formula, symmetry, case, functional, remark, result
K2VBr6, -, "(111) film, about 12 Å thick (on the ordered crystal's own axes), with Cs for the outermost K", HSE12s, -, highest spin moment of any atom 1.102 μ_B
Ca2RhZn3, P63/mmc, "(10-10) surface, 4.6 Å film", r2SCAN, -, work function φ 2.51 eV
Hf4Zr2MnZn5, Cm, -, HSE12, -, DOS near EF (about ±0.4 eV) 0.314 states/eV per atom
CrCo5, Cm, "(0 1 0) slab, 6.2 Å slab", optB88-vdW, doubtful, DOS near EF (about ±0.2 eV) 1.386 states/eV per atom
breyite (monocalcium silicate), -, "palladium substituting for silicon (site 2 of 3), 1 of 6 replaced", LAK, doubtful: it includes the strain energy of another functional's geometry, substitution energy 9.90 eV
ZrNi5As, P4/mmm, "neutral arsenic vacancy, supercell of 28 atoms", r2SCAN, -, DOS near EF (about ±0.4 eV) 0.341 states/eV per atom
Mo3S3SeTe2, Cm, "2D form, 2L", r2SCAN+rVV10, doubtful, valence band maximum below the vacuum level 4.20 eV
GaAlS2Se, Cm, "neutral S vacancy (2-fold site), 30-atom cell, from the pure elements", PBEsol, -, E_f 1.85 eV
BaH4O2Br2, C2/c, "neutral oxygen vacancy, 36 atoms per supercell, pure elements as reference", AM05, doubtful: it includes the strain energy of another functional's geometry, E_f 3.40 eV
ScCoZn, P31m, "Ir substituting for Co (next to 6 Sc and 3 Zn), 1 in 9", HSE06, -, substitution energy -2.13 eV
HfZrO, P3m1, -, PBEsol, -, DOS near EF (about ±0.2 eV) 0.289 states/eV per atom; average band velocity magnitude at EF 5.316 10⁵ m/s; Hill shear modulus 100.0 GPa; VRH Young's modulus 254.1 GPa; elastic tensor component C11 323.7 GPa; elastic tensor component C12 99.94 GPa
In3Ga3PSb5, Pmm2, "neutral antisite phosphorus on the antimony sublattice (site 1 of 3), supercell of 24 atoms", r2SCAN, -, DOS near EF (about ±0.4 eV) 0.052 states/eV per atom
MnAu8Cu2, C2/m, -, BEEF-vdW, -, net magnetic moment μ 0.38 Bohr magnetons per atom
UWB4, Cmmm, "neutral uranium vacancy, 24 atoms per supercell, pure elements as reference", SevenNet-0 (machine-learned potential), -, E_f 3.33 eV
Ti5InGa2, I4/mcm, "neutral antisite titanium on the gallium sublattice, supercell of 32 atoms", PBEsol, -, DOS near EF (about ±0.4 eV) 1.202 states/eV per atom
YSc2O4, Cmcm, "neutral O vacancy (next to 4 Sc), 42-atom cell, from the pure elements", r2SCAN+D3(BJ)-ATM, doubtful: it includes the strain energy of another functional's geometry, E_f 6.77 eV
Y3Si2, P4/mbm, -, mBEEF, -, DOS near EF (about ±0.4 eV) 0.732 states/eV per atom
Ni2AgIn2, -, "(0001) film, about 10 Å thick (on the ordered crystal's own axes), with Al for the outermost In", HSEsol+SOC, -, calculated E_gap 0.00 eV
D4 silver antimony ditelluride, -, "(1 1 0) slab, 12.0 Å slab", LDA, -, valence band maximum below the vacuum level 4.54 eV
Mg3Rh2NiIn3, P-62m, "(10-10) slab, 6.5 Å slab", HSE06, -, calculated E_gap 0.00 eV
CuAsO4, I41md, "(110) surface, 6.7 Å film", PBEsol+U, doubtful: it includes the strain energy of another functional's geometry, specific surface energy 0.39 J m-2
NbW3Se8, Pmm2, "As substituting for Se (site 2 of 4), 1 in 16", SG4, -, DOS near EF (about ±0.4 eV) 0.417 states/eV per atom
Al6P5As, C222, "germanium substituting for aluminum (next to 4 P), x_Ge = 4.17%", r2SCAN, -, length of lattice vector a 5.500 angstrom; length of lattice vector b 16.53 angstrom; unit cell dimension c 5.505 angstrom
Ti5InBi2, I4/mcm, "(1 0 1) slab, 12.0 Å slab", r2SCAN+SOC, doubtful: it includes the strain energy of another functional's geometry, specific surface energy 1.22 J m-2
Sc4AsSb3, Cmmm, "neutral scandium vacancy (next to 2 As and 4 Sb), 32 atoms per supercell, pure elements as reference", r2SCAN, -, E_f 4.37 eV
CsAuSe3, C2/c, "(001) surface, 14.1 Å film", BLYP, doubtful: it includes the strain energy of another functional's geometry, specific surface energy 0.06 J m-2
PtAu4Ag4, I4/mmm, "(1 0 0) slab, 8.5 Å slab", r2SCAN, -, mean nearest-neighbour distance 2.789 angstrom; extent of the slab's atomic coordinates along the surface normal 7.058 angstrom; shortest interatomic distance 2.768 angstrom
Co3Si, Cmcm, "(0 0 1) slab, 3.6 Å slab", r2SCAN, -, DOS near EF (about ±0.2 eV) 0.553 states/eV per atom; degree of spin polarisation around EF -55.13 %; highest spin moment of any atom 2.002 μ_B
Sn2PbCdS4, P4/mmm, -, PET-MAD-S 1.6 (machine-learned potential), -, elastic Debye temperature θD 246.2 K
Hf2TaMoSi2, Pmc21, "neutral Ta vacancy, 24-atom cell, from the pure elements", r2SCAN, -, E_f 3.45 eV
Sr4Cu2O4BrClI2, Amm2, -, r2SCAN, -, average distance from Br to its 5 nearest neighbors 3.133 angstrom
In4GeS3, Pmmn, "(1 0 0) slab, 5.5 Å slab", PBEsol, -, specific surface energy 0.30 J m-2